Computed values

B2GP-PLYP-D3(BJ)//ωB97X-D3(BJ) predicts that the gas-phase ion-pair formation e⁻ + Sn(SiH3)4 → Sn(SiH3)3⁺ + SiH3⁻ + e⁻ (remark: not checked against measurements) has a reaction threshold energy from thermochemistry at 0 K of 8.24 eV.

r²SCAN with spin–orbit coupling predicts that Au2Be (I4/mmm) (r2SCAN structure) has a Fermi velocity averaged over the Fermi surface of 12.6 ×10⁵ m/s.

r2SCAN meta-GGA predicts that the Σ89 (13 3 0)[001] symmetric tilt grain boundary in bcc Mo has a shortest Mo–Mo interatomic distance of 2.51 angstrom.

r2SCAN meta-GGA predicts that an La atom dissolved interstitially in amorphous AlN (charge state +2, averaged over the lowest-energy site in each cell) (remark: a learned potential made the glass; charge or spin leaves the guest in some cells) has a QB(La) of 1.78 e and a net magnetic moment (spin) of 1 μB.

r²SCAN+rVV10 predicts that polar orthorhombic (space group No. 29) Hf0.5Zr0.5O2 co-substituted with La (3.12% of cation sites) and Al (3.12% of cation sites) plus compensating O-site vacancies (1.56% of O sites) (zero external stress, random alloy modelled by one Hf15Zr15LaAlO63 SQS) has a cell volume divided by the number of cation sites of 33.52 Å^3 and a mean anion polar displacement (fluorite reference) of 0.277 angstrom.

r2SCAN meta-GGA predicts that vacancy-compensated Ga-doped Pca2₁ Hf0.5Zr0.5O2, Ga on 6.25% of cation sites and vacancies on 1.56% of O sites (ε = -2% (biaxial), (001) film, Hf15Zr15Ga2O63 SQS supercell, uniform P reversal, spacer and polar layers trading places) (remark: the same calculation in r2SCAN+rVV10 missed its lab check; real films switch at far lower fields) has an Ec,int from the path's maximum slope, forward direction of 8.7 MV/cm and an intrinsic switching field from the maximum slope of the energy path, backward of 6.7 MV/cm.

r2SCAN meta-GGA predicts that AlN (wurtzite), Mg content 16.7% and Zr content 16.7% of cation sites ((0001) thin film under -1% biaxial strain, one quasirandom Al32Mg8Zr8N48 supercell, monodomain state) (remark: the same calculation in r2SCAN+rVV10 missed its lab check) has a substrate-clamped piezoelectric constant d33,f in the out-of-plane direction of 7.72 pm/V.

HSE06 on r²SCAN+rVV10 geometries predicts that P42/nmc Hf0.5Zr0.5O2 containing 6.25 cation% Al, 3.12 cation% Si and compensating vacancies on 1.56% of O sites (zero external stress, random alloy modelled by one Zr15Hf14Al2SiO63 SQS) (remark: the same calculation in r2SCAN+rVV10 missed its lab check; the polar phase is strongly distorted; the tetragonal cell is distorted, and is tetragonal only on average) has a ΔE vs. Pca2_1 of -40.9 meV per formula unit.

LC-ωPBE-D3(BJ)/SMD//B3LYP-D4 predicts that Si–O scission (cluster: Si(CH3)(OH)2-OSiH3, model for: low-k OSG, etchant: aq. H2F3⁻) (3 additional explicit H₂O, etchant at 1 mol L⁻¹, associative reaction path) (remark: this method missed its lab check) has a ΔG of the product complex vs. separated reactants (25 °C) of 21.5 kJ/mol.

ωB97M-V/SMD//B3LYP-D4 predicts that the transition state in the aqueous oxidation of the Ge-H bond of GeH(GeH3)2-H (a cluster model of germanium) by HO2⁻ (1 further explicit water, etchant at 1 mol/L, one-step oxidation; at this point: Ge-O forms, H-O forms, Ge-H breaks and O-O breaks) (remark: probably too high, as this functional overestimates saddles with a long O-O bond) has a bond order (Wiberg) of the Ge–H linkage to the departing fragment of 0.65, an IAO charge on the central Ge atom of 0.16 e, a leaving H atom charge (IAO) of 0.07 e and a Wiberg bond order of the Ge–O bond being formed of 0.19.

r²SCAN on r²SCAN+rVV10 geometries predicts that a surface P atom (bonded to 3 In, and to Hf of the adsorbate; 0.4 Å below the adsorbate-free surface's top heavy atom) beside intact adsorbed HfCl4 on bare InP(110) (coverage 0.68 per nm²) has an atoms-in-molecules (AIM) charge on P in the ground state of -1.08 e and a Q_Bader of P (final state, incl. core-hole charge) of -1.03 e.

r2SCAN meta-GGA predicts that the interstitial C-C pair in cubic Rh (Fm-3m, cubic) (108-site cell, d(C–C) = 4.07 Å, 1 host neighbor in common, CN(C–Rh) = 6 for each) (remark: not checked against measurements) has a binding energy (positive for attraction) of -0.310 eV.

PBEsol on rescaled r²SCAN geometries gives a free-standing (101) nanofilm (thickness 1.87 nm) of tetragonal intermetallic CuAl2 (I4/mcm, tetragonal) ([1-1-1] transport at 300 K, 30 atomic layers, two Al-terminated surfaces with an as-cut outer Al–Cu interlayer distance of 0.34 Å) (remark: not checked against measurements) a ballistic electrical conductance per unit transverse length of 15.2 G₀/nm, a Sharvin conductance per unit cross section GSh/A of 0.626 ×10¹⁵ S/m², a ratio of ballistic conductance per cross-sectional area to that of the bulk of 0.636 and a ratio of electrical conductivity to that of the bulk for a common constant relaxation time of 0.398.

rev-vdW-DF2 gives CH3C(CH2)NH adsorbate on NiSi2(111), Si-terminated (remark: this method missed its lab check) a formation energy E_f with respect to gaseous CH4, NH3 and H2 of 2.07 eV.

r2SCAN meta-GGA gives LuRh2 Laves phase (r2SCAN-relaxed structure) a ballistic conductance per unit area across the (001) plane of 0.492 ×10¹⁵ S/m², a ballistic conductance per unit area across the (110) plane of 0.493 ×10¹⁵ S/m² and a ballistic conductance per unit area across the (111) plane of 0.479 ×10¹⁵ S/m².

r²SCAN on r²SCAN+rVV10 geometries gives one H2 molecule in phosphosilicate glass (P/Si molar ratio 0.125, simulated as Si32P4O74) (bottleneck of one cell, ring = 9 Si + 1 P + 10 O, d(bottleneck center–nearest atom) = 2.29 Å in the unperturbed host, guest–host d_min = 2.24 Å for H···O) (remark: not checked against measurements; the glass is a bond-switching model) a bottleneck energy of the easiest permeation path through the glass, relative to the permeant in vacuum of 0.35 eV and an Ea for diffusion (highest transition state on the easiest route through the glass vs. the most stable site) of 0.40 eV.

scalar-relativistic LDA predicts that a free pair of neutral lithium and neon atoms (zero of energy at infinitely separated atoms, lowest electronic state obtained) (remark: not checked against measurements) has an interaction potential at an internuclear distance of 1.2 Å of 3.062 eV, an interaction potential at an internuclear distance of 1.3 Å of 1.786 eV, an interaction potential at an internuclear distance of 1.4 Å of 1.042 eV, an interaction potential at an internuclear distance of 1.5 Å of 0.612 eV, an interaction potential at an internuclear distance of 1.6 Å of 0.366 eV and an interaction potential at an internuclear distance of 1.8 Å of 0.146 eV.

PBE0-D3(BJ)//ωB97X-D3(BJ) gives the dipolar dissociation (DD) channel e⁻ + BO2 → [BO]⁻ + O⁺ + e⁻ (gas phase) (remark: not checked against measurements) a reaction threshold energy from thermochemistry at 0 K of 17.08 eV.

LAK on r²SCAN geometries predicts that an H atom (neighbours Zn at 1.80 Å (which has 3 O), Zn at 1.83 Å (4 O); nearest O at 2.32 and 2.42 Å) with the most spin in its sphere at interstitial H (charge 0; as H on metal; nearest metals Zn at 1.8 Å, Zn at 1.8 Å, Ga at 2.5 Å, Zn at 2.9 Å and Zn at 3.0 Å) in amorphous In-Ga-Zn oxide (In:Ga:Zn = 1:1:2) (remark: a learned potential made the glass; the structure isn't a minimum in HSE06; this form is never the stable one in HSE06) has a s-orbital spin population in the atom's PAW sphere of 0.197 electrons.

ωB97M-V/SMD//B3LYP-D4 gives the fifth intermediate in the aqueous cleavage of the Si-N bond of Si(NH2)3-NHSiH3 (a cluster model of silicon nitride) by acetic acid (3 further explicit waters, etchant at 1 mol/L, associative path; at this point: adduct) a bond order (Wiberg) of the Si–N linkage to the departing fragment of 0.40, an IAO charge on the central Si atom of 1.70 e and a leaving N atom charge (IAO) of -0.92 e.

transition-state theory on HSE06-D3(BJ)//r²SCAN+rVV10 predicts that aniline adsorbed on amorphous InGaZnO4 with 6.9 OH per nm² (1.16 nm² cell) (remark: not checked against measurements; one patch of a glass that a learned potential made; the slab has a lower form) has an activation energy for molecular desorption from the Arrhenius equation at 250 °C of 1.07 eV, a 150 °C rate constant for desorption as the intact molecule, as log10(k/s⁻¹) of 5.6, a 250 °C rate constant for desorption as the intact molecule, as log10(k/s⁻¹) of 8.1, a 350 °C rate constant for desorption as the intact molecule, as log10(k/s⁻¹) of 9.7 and a 450 °C rate constant for desorption as the intact molecule, as log10(k/s⁻¹) of 10.9.

DFT (PBEsol) predicts that the Al adatom on the Al/Cu-terminated (100) surface of C2/m CuAl (ideal surface cut, minimum-energy termination, setting with β = 125°) (remark: the same calculation in r2SCAN missed its lab check on pure metals' adatoms; a lower path may exist; this ideal face wouldn't be stable in equilibrium) has a diffusion barrier Em perpendicular to [0-10] of 1.06 eV and an Ea of diffusion ⊥ [0-10], formation energy included, stoichiometric crystal at 300 °C of 1.38 eV.

HSE06 on r²SCAN geometries gives an O atom (bonded to 4 In; 1.83 Å from the defect) at interstitial H (charge +1; as a hydroxyl; nearest metals In at 2.6 Å, In at 2.6 Å, In at 3.0 Å, In at 3.1 Å and In at 3.2 Å) in amorphous In-Ga-Zn-O (In:Ga:Zn = 10:1:1) (remark: such values missed their lab check; a learned potential made the glass; includes a lasting rearrangement of the glass) a ¹⁷O quadrupolar coupling constant C_Q of 2.07 MHz.

rev-vdW-DF2 gives the band of the antisymmetric deformation of SiH3 bonded to Si (2 modes per cell) at the reacting site after the step Si2H6(g) → Si2H5* + H* (at an adatom and the nearest rest atom (bare Si and bare Si)) on clean Si(111)-2×2 with adatoms (1.5 nm² cell) (remark: the product may have lower forms) an intensity-weighted band center in the harmonic approximation of 900 cm-1.